First-principles data

Calculations on Hf1 Mg2 N6 Zr3 in C2/m with SevenNet-0 (machine-learned potential) yield a B0 of 198 GPa. With PET-OMat-S+D3(BJ) (machine-learned potential), we obtain for Mo1 S1 Se2 Te1 W1 in Cm a B0 of 51 GPa. Calculations on Ba3In2Bi2Sb2 in Cm with MACE-MPA-0 (machine-learned potential) yield a B0 of 24 GPa. With r2SCAN, we obtain for Sr2LaTaO6 in C2/m a B0 of 135 GPa. With SevenNet-0 (machine-learned potential), we obtain for Ag8 Cu1 in C2/m a B0 of 92 GPa. Calculations on Ge4 La6 Pd1 Pt3 in C2 with PET-MAD-S 1.6 (machine-learned potential) yield a B0 of 59 GPa. With PBEsol, we obtain for Nb4 W3 in Cm a B0 of 236 GPa. With PBEsol, we obtain for Si6 Ta1 Ti2 in C222 a B0 of 169 GPa. With PBEsol, we obtain for O7 Sr2 V2 in C2/m a B0 of 64 GPa. With EAM (force field), we obtain for Co3 Fe4 Ni9 in P-4m2 a B0 of 160 GPa. With PBEsol, we obtain for Ba1 Bi2 Li4 in R-3m a B0 of 28 GPa. With PET-OMAD-S (machine-learned potential), we obtain for Al4HfZr2C6 in R-3m a B0 of 193 GPa.